Calculated properties

We ran LC-ωPBE on a near-interface Si dangling bond with three Si neighbours in HfO2/SiO2/Si(001) (0.6 Å into the Si from interface 4, the lower (001) face of Si against SiO2, total charge 0, reaction: Si• + H2 → Si-H + H) (remark: one path at one site in one model; an end point may not be fully relaxed; the same calculation in HSE06 missed its lab check) and found that its asymptotic reaction energy (separated reactants to separated products) is 1.09 eV.
We ran RPBE on a Si dangling bond (backed by one Ge, one O and one Si) near the interface of HfO2/SiO2 on Si0.5Ge0.5(001) strained to Si (0.4 Å into the Si0.5Ge0.5 from interface 4, the lower (001) face of Si0.5Ge0.5 against SiO2, total charge 0, reaction: Si• + H2 → Si-H + H) (remark: one path at one site in one model; the same calculation in HSE06 missed its lab check) and found that its asymptotic reaction energy (separated reactants to separated products) is 1.10 eV.
We ran HSE on a Ge dangling bond (backed by two Si and one Ge) near the interface of SiO2 on relaxed Si0.5Ge0.5(001) (0.9 Å into the Si0.5Ge0.5 from interface 1, total charge 0, reaction: Ge• + HCl → Ge-Cl + H) (remark: one path at one site in one model; an end point may not be fully relaxed; not checked against measurements) and found that its asymptotic reaction energy (separated reactants to separated products) is 1.21 eV.
When a dangling bond on an N atom bonded to two Si, near Si3N4/polar-Al0.25Ga0.75N interfaces (1.8 Å into the amorphous Si3N4 from interface 2, the N face, (000-1), of Al0.25Ga0.75N against Si3N4, total charge 0, reaction: N• + H2 → N-H + H) is calculated with r²SCAN (remark: one path at one site in one model; not checked against measurements), the asymptotic reaction energy (separated reactants to separated products) is 0.01 eV.
We ran HISS on a Ga dangling bond (backed by three N) near the interface of SiO2 on the polar faces of GaN (0.7 Å into the GaN from interface 1, the Ga face, (0001), of GaN against SiO2, total charge 0, reaction: Ga• + HCl → Ga-Cl + H) (remark: one path at one site in one model; an end point may not be fully relaxed; not checked against measurements) and found that its asymptotic reaction energy (separated reactants to separated products) is 0.75 eV.
When germanium dangling bond with two Ge neighbors and one O neighbor, near the interface between Ge(001) and GeO2 (0.9 Å into the Ge from interface 1, total charge 0, reaction: Ge• + HF → Ge-F + H) is calculated with RPBE (remark: one path at one site in one model; an end point may not be fully relaxed; not checked against measurements), the asymptotic reaction energy (separated reactants to separated products) is 1.82 eV.
When an N dangling bond with three Ga back bonds close to the interface of Al2O3 on (0001) GaN (1.1 Å into the GaN from interface 2, the N face, (000-1), of GaN against Al2O3, total charge 0, reaction: N• + H2 → N-H + H) is calculated with HSE (remark: one path at one site in one model; the dangling bond's spin starts on another atom; not checked against measurements), the asymptotic reaction energy (separated reactants to separated products) is -0.29 eV.
We ran HISS on a near-interface N dangling bond with three Ga back bonds for Si3N4 on polar-oriented GaN (0.8 Å into the GaN from interface 2, the N face, (000-1), of GaN against Si3N4, total charge 0, reaction: N• + H2 → N-H + H) (remark: one path at one site in one model; not checked against measurements) and found that its asymptotic reaction energy (separated reactants to separated products) is -0.36 eV.
We ran r²SCAN on an interfacial Si dangling bond (O₂Si back-bonds) at the Si(111)/SiO2 interface (1.4 Å into the amorphous SiO2 from interface 1, total charge 0, reaction: Si• + HCl → Si-Cl + H) (remark: one path at one site in one model; not checked against measurements) and found that its asymptotic reaction energy (separated reactants to separated products) is -0.08 eV.
When a Ga dangling bond back-bonded to three N atoms near the interface of SiO2 on the polar faces of Al0.25Ga0.75N (0.6 Å into the Al0.25Ga0.75N from interface 1, the metal face, (0001), of Al0.25Ga0.75N against SiO2, total charge 0, reaction: Ga• + HF → Ga-F + H) is calculated with HISS (remark: one path at one site in one model; not checked against measurements), the asymptotic reaction energy (separated reactants to separated products) is 0.47 eV.